Simulation summary

Co13 Ga3 [Amm2] by DFT-PBEsol => a-axis length 7.153 angstrom, cell parameter along the b axis 6.771 angstrom, lattice parameter c 7.179 angstrom
Zn2In3 [P4/mbm] by DFT-r2SCAN => a-axis length 7.155 angstrom, lattice parameter c 4.262 angstrom, mass per unit volume 7.233 g cm⁻³, nearest-neighbor distance averaged over all atoms 2.750 angstrom, shortest interatomic distance d_min 2.517 angstrom